When the Fe interstitial (Fe_i) in wurtzite gallium nitride (charge +3, spin 5/2, about C3v symmetry) is calculated with DD-PBE0 on HSE06 geometries, the integrated spin density summed over all Fe sites is 3.75 electrons, the integrated spin density summed over all Ga sites is 0.06 electrons and the integrated spin density summed over all N sites is 1.19 electrons.